DFT results

- ZnSiN2 (space group R3m), at 10 GPa: MS2 (remark: doubtful) conduction-band effective mass 0.25 m₀
- corundum-type Cr2O3, (10-10) plane strained biaxially by +2%: PBEsol conduction-band effective mass 1.63 m₀
- zircon-type VBiO4, +2.4% axial strain along [110] at fixed cross-section: PBE (remark: doubtful) conduction-band effective mass 1.36 m₀
- CdBa2Ge2O7 (space group P-42_1m, no. 113): LDA conduction-band effective mass 0.37 m₀
- ScB6N7 (space group Fmm2, no. 42): r2SCAN+D3(BJ) conduction-band effective mass 0.70 m₀
- WGa3Al3O12 (space group R3, no. 146): PBE (remark: doubtful) conduction-band effective mass 5.07 m₀
- Ba4SrO5 (space group I4/mmm): PBEsol (remark: doubtful) conduction-band effective mass 0.53 m₀
- HgCl (space group I4/mmm): rev-vdW-DF2 conduction-band effective mass 0.56 m₀
- GeSi2O6 (space group C2), -0.8% uniaxial strain along [001]: PBEsol conduction-band effective mass 0.52 m₀
- NaBBr4 (space group Cmcm, no. 63): LDA (remark: doubtful) conduction-band effective mass 0.92 m₀
- SiSn (space group R3m, no. 160): PBE conduction-band effective mass 0.12 m₀
- Zn2Pb2SeSTe2 (space group P3m1, no. 156): PBE conduction-band effective mass 0.33 m₀